tetragonal Al2ZnRh4Y (P4/mmm) / r²SCAN / CIELAB lightness L*: 77 / CIELAB a*: -2 / color parameter b*: 7 / colour coordinate C* (CIELAB): 7
orthorhombic GaBiO4 (Cmmm) / r²SCAN / density of states at the Fermi energy including spin-orbit interaction: 0.008 per eV per atom
orthorhombic PbRb4P2S8 (Ibam) / r²SCAN+rVV10 / computed band gap Eg: 2.71 eV
cubic AlCo7 (Fm-3m) / r²SCAN / d(log moment)/d(log volume): 0.46 / modulus of hydrostatic compression: 196 GPa
tetragonal Ag3Y2Sr (P4/mmm) / r²SCAN / CIELAB lightness L*: 68 / CIELAB a*: 8 / color parameter b*: 2 / colour coordinate C* (CIELAB): 8
rhombohedral Ir3Co (R-3m) / r²SCAN / average Co Bader charge: 0.42 e / average Ir Bader charge: -0.14 e
monoclinic InAu6Y2 (C2/m) / r²SCAN / average Y Bader charge: 1.81 e / average Au Bader charge: -0.71 e / average In Bader charge: 0.65 e
triclinic WKRb2Cl8 (P-1) / r²SCAN+U+rVV10 shifted to the HSE06 gap / refractive index at 589 nm at 30° to the c axis: 1.82 / refractive index n at 40° from [100] (λ = 589 nm): 1.88 / index of refraction at 589 nm along a principal axis tilted 19° from b: 1.95